DFT results

Task: estimate the r²SCAN+rVV10//rev-vdW-DF2 result for the reaction Ni(acac)2(g) + CH3OH(g) → Ni(s) + 2 Hacac(g) + HCHO(g) (Hacac: acetylacetone (enol), acac: acetylacetonate) (remark: this method missed its lab check, putting depositions too far uphill).
Answer: electronic reaction energy 0.97 eV, reaction free energy with each gas at 1 bar (200 °C) -0.05 eV, reaction free energy with each gas at 1 bar (300 °C) -0.23 eV and reaction free energy with each gas at 1 bar (400 °C) -0.40 eV

Task: estimate the r²SCAN+rVV10//rev-vdW-DF2 result for the reaction Ru(acac)3(g) + 2 AlH(CH3)2(g) → RuAl(s) + AlH2(acac)(g) + 2 CHCCCH(g) + 4 CO(g) + 7 H2(g) + 2 CH4(g) (acac: acetylacetonate) (remark: this method missed its lab check, putting depositions too far uphill).
Answer: electronic reaction energy 12.44 eV, reaction free energy with each gas at 1 bar (200 °C) 2.26 eV, reaction free energy with each gas at 1 bar (300 °C) 0.51 eV and reaction free energy with each gas at 1 bar (400 °C) -1.24 eV